## PbSi3 (space group C2/m, #12)
r2SCAN results
density: 5.006 g/cm³
mean distance to the nearest neighbour: 2.418 Å
lattice constant a: 13.44 Å
lattice constant b: 4.076 Å
lattice constant c: 7.155 Å
β of the conventional cell: 99.50 °

## titanium orthosilicate (space group P2, #3), +1.5% uniaxial strain parallel to [001]
SevenNet-l3i5 (machine-learned potential) results
volume: 17.0 Å³/atom